Computed values

## rearranged form of amorphous Si3N4 with F and NH, one impact of a neutral 15 eV Ar atom, incident along the normal, aimed at a point 0.1 Å from the middle of the widest gap between the top atoms, on a line that passes 0.24 Å from H 1.7 Å below the top and 0.37 Å from N 2.5 Å below the top, slab at 0 K, depths below the host's highest atom, negative above it
r²SCAN molecular dynamics results
remark: the total energy wasn't well conserved; one trajectory, not a mean; a learned potential made the glass
ΔE_pot at 57.1 fs: 9.12 eV
ΔE_pot at 79.5 fs: 8.34 eV
ΔE_pot at 117.5 fs: 7.13 eV
ΔE_pot at 172.4 fs: 6.02 eV
ΔE_pot at 195 fs: 5.07 eV
ΔE_pot at 237.7 fs: 3.83 eV

## TiN(100) with each replaced N exchanged for 3 F, 1.4 per nm², starting from the bare surface, recoil ejection of TiF2 from the surface, one trajectory at a recoil energy of 9.158 eV, collective outward-normal kick to TiF2 including bridging ligands, 4 Ti-N and 4 F-Ti surface bonds, Ti 1.79 Å below the highest atom, 0.71 nm² cell, 0 K
r²SCAN molecular dynamics results
ΔE_pot at 13.09 fs: 1.11 eV
ΔE_pot at 23.87 fs: 2.41 eV
ΔE_pot at 40.28 fs: 4.03 eV
ΔE_pot at 59.06 fs: 5.38 eV
ΔE_pot at 81.52 fs: 6.38 eV
ΔE_pot at 106.78 fs: 6.59 eV

## H/Si0.5Ge0.5(100)-(2×1) at a coverage of 1 H per dimer atom, recoil ejection of Ge from the surface, Ge given 11.21 eV along the outward surface normal, 3 Ge-Ge and 1 Ge-Si bonds to the rest of the surface, Δz = 2.66 Å below the highest atom, 1.22 nm² cell, 0 K, single run
r²SCAN molecular dynamics results
ΔE_pot at 87.49 fs: 6.37 eV
ΔE_pot at 102.89 fs: 7.06 eV
ΔE_pot at 124.89 fs: 8.03 eV
ΔE_pot at 149.09 fs: 8.86 eV
ΔE_pot at 177.69 fs: 9.33 eV
ΔE_pot at 217.29 fs: 9.23 eV

## bare zinc-blende ZnS(110), recoil ejection of Zn from the surface, kick along the outward normal to the Zn atom, which has 3 Zn-S bonds to the surface and lies 0.56 Å below the highest atom, 1.22 nm² cell at 0 K, one trajectory after a recoil of 7.413 eV
r²SCAN molecular dynamics results
ΔE_pot at 12.76 fs: 0.56 eV
ΔE_pot at 23.02 fs: 1.33 eV
ΔE_pot at 36.45 fs: 2.52 eV
ΔE_pot at 49.23 fs: 3.58 eV
ΔE_pot at 67.81 fs: 4.79 eV
ΔE_pot at 91.54 fs: 5.71 eV